Q: What does MACE-MPA-0 (machine-learned potential) give for Al1 In1 Se2 (space group #15)?
A: The E_f is -0.7 eV atom⁻¹.

Q: What does DFT (PBEsol) give for L10 PtHg?
A: The E_f is 0.0 eV atom⁻¹.

Q: What does r2SCAN meta-GGA give for Al4 As2 Ga1 Sb3 (space group #8)?
A: The E_f is -0.4 eV atom⁻¹.

Q: What does r2SCAN meta-GGA give for Ni2BiSbAs2 (space group P21)?
A: The E_f is -0.1 eV atom⁻¹.